Calculated properties

According to r2SCAN meta-GGA, Cu2IrGa [P4/mmm] has an average DOS within approximately ±0.2 eV of the Fermi level of 0.269 states/eV per atom and an avg. Fermi velocity vF of 6.623 10⁵ m/s. According to DFT-LDA, CrCoNi2 [P4/mmm] (remark: doubtful) has an average DOS within approximately ±0.2 eV of the Fermi level of 1.247 states/eV per atom, an avg. Fermi velocity vF of 2.026 10⁵ m/s, a spin polarization near the Fermi level of 76.91 % and a maximum site-projected spin moment of 1.639 μB.